DFT results

1. rutile tin dioxide, N–Zn complex (N_O–Zn_Sn), charge 0, spin 1/2, about C1 symmetry, nucleus: Sn with 6 O at 2.02 to 2.27 Å, 3.12 Å from the atom with the most spin: PBEsol on HSE06 geometries (remark: the isotropic part lacks core polarization) Fermi contact term of the ¹¹⁹Sn hyperfine interaction -358 MHz, anisotropic part (A∥ − a)/2 of the ¹¹⁹Sn hyperfine interaction -17.7 MHz
2. regular Si-O bonding site near the all-amorphous interface of Al2O3 on SiO2, 0.4 Å into the amorphous Al2O3 from interface 1, total charge 0, reaction: among the atoms of Si-O + a free H atom, a step that breaks Al-O, Al-O and Al-O and forms Al-O and O-H: DFT-HSE06 (remark: one path at one site in one model; not checked against measurements) reaction energy (negative = exothermic) 0.87 eV
3. 4H-silicon carbide, substitutional Ru on the Si site (Ru_Si), 4H polytype, charge +1, spin 1/2, on the hexagonal site of Si, about C1 symmetry, nucleus: Ru with 4 C at 1.95 to 1.97 Å, part of the defect and with the most spin: r2SCAN on HSE06 geometries (remark: not checked against measurements; sensitive to the k-mesh; rough, as it's sensitive to the k-mesh; the sign means little, as η is near 1) e²Qq/h for ¹⁰¹Ru -143 MHz
4. amorphous InGaZnO4 with a surface OH density of 6.9 nm⁻², band of the symmetric Zr-O stretch of OH bonded to In and Zr (one mode per cell) at the reacting site after the step O-ZrCl3* + H2O → O-ZrCl2(OH)* + HCl (earlier: ZrCl4 binds at O-H and loses Cl as HCl), 1.2 nm² surface cell: DFT-PBEsol (remark: one small patch, and a learned potential made the glass; other bonds also changed, which the equation doesn't show; the product may have lower forms) ⟨d⟩ of the stretching bonds 2.058 angstrom